Calculated properties

CaBePF (P4/nmm, no. 129)
functional: DFT (r2SCAN)
ΔE(VB1–VB2): 0.00 eV